First-principles data

C18H8N4O2 (P21/c), at 2 GPa by rVV10 → min. optical phonon freq. at Γ (imag. as negative) 37.59 cm^-1
Ni2PbGa2 (P63/mmc) by PBEsol → min. optical phonon freq. at Γ (imag. as negative) 58.51 cm^-1
Fe5Al4Si (P4/mmm) by PBEsol → min. optical phonon freq. at Γ (imag. as negative) 114.1 cm^-1
Sr4Au3Sb (I4/mmm) by PET-MAD-S 1.6 (machine-learned potential) → min. optical phonon freq. at Γ (imag. as negative) 42.24 cm^-1